First-principles data

Q: What does MACE-MPA-0+D3(BJ) (machine-learned potential) give for tetragonal AgInSnTe4 (I-4)?
A: The formation energy is -0.17 eV/atom.

Task: estimate the SCAN result for tetragonal IrAgSn4 (P4/mmm) (remark: doubtful: it includes the strain energy of another functional's geometry).
Answer: formation energy -0.09 eV/atom

Q: What does r²SCAN give for hexagonal Li2AuCuTe2 (P-6m2)?
A: The formation energy is -0.51 eV/atom.

Q: What does HSE give for hexagonal ZrAuIn (P-6m2) (remark: doubtful: the cell's symmetry or starting geometry may have kept it from a lower structure)?
A: The formation energy is -0.47 eV/atom.